DFT results

- low quartz (O2Si), V_O–C_Si, net spin 0 μB at charge +2 and 1 μB at charge +1, in a metastable form at charge +2: DD-r2SCAN (remark: one charge is never the lowest (negative U); one vibration describes it poorly; such values missed their lab check) Huang Rhys factor (charge +2, from the geometry of charge +1) 62, effective phonon energy (charge +2, along the +2/+1 configuration coordinate) 36 meV, Huang Rhys factor (charge +1, from the geometry of charge +2) 57, effective phonon energy (charge +1, along the +2/+1 configuration coordinate) 49 meV, emission width at 0 K (hole capture at charge +1) 0.78 eV
- monoclinic O2Zr, point defect Zr_i, net spin 0 μB at charge 0 and 1 μB at charge -1, in a metastable form at charge 0: DD-r2SCAN (remark: a lower electronic state was found; one vibration describes it poorly; such values missed their lab check) Huang Rhys factor (charge 0, from the geometry of charge -1) 35, effective phonon energy (charge 0, along the 0/-1 configuration coordinate) 14 meV, effective phonon energy (charge -1, along the 0/-1 configuration coordinate) 22 meV